[PET-OMat-S (machine-learned potential)] LaPt5 (P6/mmm): formation energy = -0.79 eV atom⁻¹
[PET-OMat-S (machine-learned potential)] Sr3Zn6Al3PbGe2 (#42): formation energy = -0.30 eV atom⁻¹
[OFR2] ReFe4Co4Ni (#99) (remark: doubtful: it includes the strain energy of another functional's geometry): formation energy = -0.01 eV atom⁻¹
[DFT-PBEsol] Nb3Mo3PbGe (R3): formation energy = -0.07 eV atom⁻¹
[DFT-PBEsol] Sc2Pd3Ag (P4mm): formation energy = -0.68 eV atom⁻¹
[vdW-DF-cx] Pb4HgSeTe4 (#139) (remark: doubtful: it includes the strain energy of another functional's geometry): formation energy = -0.28 eV atom⁻¹
[DFT-PBEsol] Zn2GaSn (Pmma): formation energy = 0.08 eV atom⁻¹
[DFT (LDA)] Ta3W4 (#160) (remark: doubtful: it includes the strain energy of another functional's geometry): formation energy = -0.08 eV atom⁻¹
[DFT-r2SCAN] Pb4STe3 (#166), R3m ordered phase, 12% dissimilar pairs: formation energy = -0.54 eV atom⁻¹
[rVV10] C6H21BN3P (#9): formation energy = -0.18 eV atom⁻¹
[DFT-PBEsol] TiTaFeIr (F-43m): formation energy = -0.47 eV atom⁻¹
[MS2] MgCuP (#129): formation energy = -0.42 eV atom⁻¹
[DFT-PBEsol] Ti2Pd2GaSb (Ama2) (remark: doubtful: it relaxed to a cell whose proportions differ from the given one's by over 8%): formation energy = -0.62 eV atom⁻¹
[SevenNet-l3i5 (machine-learned potential)] Tl4S5Te (I4/m): formation energy = -0.16 eV atom⁻¹
[GAM] CO2 (#136), initial structure: P41212 (remark: doubtful: it includes the strain energy of another functional's geometry): formation energy = -1.31 eV atom⁻¹
[DFT-PBEsol] Ca3CdO4 (#166): formation energy = -2.58 eV atom⁻¹
[DFT-r2SCAN] TaNb5Mo6 (Immm): formation energy = -0.15 eV atom⁻¹
[DFT-r2SCAN] NbMoB (#63): formation energy = -0.56 eV atom⁻¹
[RPA@r²SCAN] HfB12 (#225): formation energy = -0.18 eV atom⁻¹
[PET-OMat-S (machine-learned potential)] Fe3Al5 (P4/mmm): formation energy = -0.36 eV atom⁻¹
[DFT-PBEsol] MgBeZn2S4 (#121): formation energy = -1.02 eV atom⁻¹
[DFT-PBEsol] Y2Ru3Au (#166): formation energy = -0.35 eV atom⁻¹
[DFT-PBEsol] NiCo6Al (#123): formation energy = -0.09 eV atom⁻¹
[rVV10] C2H10N2Se5 (P21212): formation energy = -0.03 eV atom⁻¹